Simulation summary

crystal  space group  system  theory  theoretical band gap [eV]
TaPt6Pb  Amm2, No. 38  -1% biaxial strain parallel to (100)  HSE12  0.00